Computed values

Crystal; System; Functional; Remark; Initial-state contribution to the Br 3d5/2 core-level shift relative to Br bonded to Ti in gas-phase TiBr₄ [eV]
(OH + H)/Si(100)-(2×1) (one pair per dimer, all OH on one side of the row); "Br atom (bonded to Ti; one of 4 alike) of intact adsorbed TiBr4, coverage 0.85 × 10¹⁴ cm⁻²"; r2SCAN ΔSCF on r2SCAN+rVV10 geometries; "not checked against measurements; the surface is metastable, as it has a lower form"; -0.94